{"compound": "(10-10)-oriented β-phase Si3N4, starting from a bare surface, with 9.1 adsorbed Cl per square nanometer", "system": "reaction Cl(g) → Cl(surface), 1.32 nm² cell", "method": "rev-vdW-DF2//r²SCAN+rVV10", "remark": "not checked against measurements; a rebuilt layer, which a real surface needn't reach", "mean reaction energy (from zero up to this coverage) [eV]": -3.01}
{"compound": "zinc-blende SiGe", "space_group": "F-43m, No. 216", "system": "silicon monovacancy adjacent to the hydrogen interstitial, an ordered alloy, charge 0, spin 1/2, about Cs symmetry, nucleus: Ge with 4 Si at 2.40 to 2.41 Å, 3.96 Å from the atom with the most spin, mean of 2 alike", "method": "PBEsol on HSE06 geometries", "remark": "the isotropic part lacks core polarization", "isotropic ⁷³Ge hyperfine coupling a [MHz]": -9.61, "axial ⁷³Ge hyperfine coupling b (A∥ = a + 2b) [MHz]": -1.96}
{"compound": "Si3H8* → SiH3SiH2SiH2* + H* on the Si-terminated C54-TiSi2(111) surface", "method": "r²SCAN+rVV10//rev-vdW-DF2", "remark": "the same calculation in rev-vdW-DF2 missed its lab check; it probably has a faster way to split", "activation barrier from the adsorbed reactant [eV]": 0.17, "energy of the transition state relative to the gas-phase reactant [eV]": -0.65}
{"compound": "lutetium and niobium co-doped ZrO2, monoclinic P21/c polymorph, 3.12% and 3.12% of cation sites respectively", "system": "stress-free, one quasi-random Zr30LuNbO64 cell", "method": "r²SCAN+rVV10", "density [g/cm³]": 5.973, "effective polar phonon frequency [cm-1]": 346}
{"compound": "monoclinic InAl7N8", "space_group": "Cm, No. 8", "system": "molybdenum on the indium site, an ordered alloy", "method": "HSE06", "highest stable charge [e]": 3, "lowest stable charge [e]": -1}
{"compound": "Ta2Si", "space_group": "I4/mcm", "system": "Ta on Si's site", "method": "RPBE + dilute-defect thermodynamics with r²SCAN vibrations", "remark": "not checked against measurements", "log10 of the equilibrium concentration per lattice site at 400 °C (stoichiometric crystal)": -22.6, "log10 of the equilibrium concentration per lattice site at 400 °C (0.2 at.% excess Si)": -36.7, "log10 of the equilibrium concentration per lattice site at 400 °C (0.2 at.% excess Ta)": -2.8}
{"compound": "[GeF6]2- in aqueous media", "system": "octahedral, singlet", "method": "B3LYP-D4/C-PCM with no outer waters", "bond length from Ge to F [Å]": 1.834}
{"compound": "reaction RuCp2* → Ru(cyclo[CCHCHCHCH])(Cp)* + H* on Al-terminated RuAl(100) precovered with 22.3 Ru per nm²", "system": "1.61 nm² cell", "method": "harmonic transition-state theory on rev-vdW-DF2", "remark": "this method missed its lab check on clean surfaces' barriers; the barrier may be far too high, as the path may not begin at the reactant's lowest pose; the program warned about an electronic state; the search may have missed a lower arrangement of the layer; may be too fast, as any rise to the separated fragments isn't counted", "log10 of the reaction probability per collision from the gas (300 °C)": 0.0}
{"compound": "conversion of star-type C4* to CCC* by loss of C* on the aluminum-terminated (110) face of Al3Ta", "system": "star-C4: three bare carbon atoms around a fourth", "method": "harmonic transition-state theory on rev-vdW-DF2", "remark": "this method missed its lab check on barriers", "log10 of the forward rate constant in s⁻¹ (200 °C)": 1.6, "log10 of the forward rate constant in s⁻¹ (300 °C)": 3.6, "log10 of the forward rate constant in s⁻¹ (400 °C)": 5.1, "log10 of the backward rate constant in s⁻¹ (300 °C, per site at unit coverages)": -0.2}
{"compound": "otherwise pristine GaAs(001)-(2×4)β2", "system": "reaction Ga(CH3)2* → GaCH3* + CH3* (decomposition of an adsorbed fragment; the group's CH3 moves to a surface Ga atom that is two bonds from its site, and its Ga atom bonds to a surface As atom that is bonded to its site) at a threefold atom at the trench's edge and the dimer atom that it bears (Ga-CH3 and As-Ga(CH3)2), 2.55 nm² cell", "method": "HSE06-D3(BJ)//r²SCAN+rVV10", "remark": "not checked against measurements; the surface rearranged as it relaxed", "reaction energy [eV]": 0.36, "reaction energy (to the product, at the best site found) [eV]": -0.26}
{"compound": "layered hexagonal (held flat) AlN with Sc on 41.7% of the cation sites", "system": "clamped to the wurtzite phase's (0001) plane at -2% biaxial strain, one quasi-random Al28Sc20N48 cell", "method": "LDA", "remark": "not checked against measurements", "lattice constant a [Å]": 3.236, "lattice constant c [Å]": 4.473}
{"compound": "Al0.67Sc0.33N in the NaCl (B1) structure containing 4.17% zinc and 4.17% titanium on the metal sites", "system": "stress-free, one quasi-random Al28Sc16Ti2Zn2N48 cell", "method": "LDA", "remark": "not checked against measurements", "lattice constant a [Å]": 4.193}
{"compound": "polar orthorhombic (Pca21) Hf0.5Zr0.5O2 with La on 6.25% of the cation sites and P on 6.25% of the cation sites", "system": "stress-free, one quasi-random Hf14Zr14La2P2O64 cell", "method": "PBEsol", "remark": "the polar phase is strongly distorted; a more distorted form of the stress-free polar phase is lower; linear only in small fields", "mean static permittivity (at fixed strain)": 36.5, "static permittivity along the long axis a (at fixed strain)": 23.1, "static permittivity along b (at fixed strain)": 34.2, "static permittivity along the polar axis c (at fixed strain)": 52.1}
{"compound": "P21/c monoclinic HfO2 with 3.12% Y and 3.12% Gd cation-site substitution and 1.56% compensating O-site vacancies", "system": "stress-free, one quasi-random Hf30YGdO63 cell", "method": "r²SCAN+rVV10", "remark": "not checked against measurements; 4f levels left out", "computed band gap (counting any defect levels) [eV]": 4.0}
{"compound": "wurtzite AlN alloyed with Ca and Zr at 8.33% and 8.33% of the cation sites, respectively", "system": "(0001) film at +2% biaxial strain, one quasi-random Al40Ca4Zr4N48 cell", "method": "PBEsol", "remark": "not checked against measurements", "longitudinal sound speed along c at open circuit [km/s]": 8.84}
{"compound": "hexagonal V2AlC (vanadium aluminum carbide)", "space_group": "P63/mmc, No. 194", "system": "hydrogen interstitial migration, at the highest saddle for diffusion in three dimensions, H next to 1 C", "method": "r2SCAN", "Bader charge of H [e]": -0.13, "Bader volume of H [Å³]": 2.1}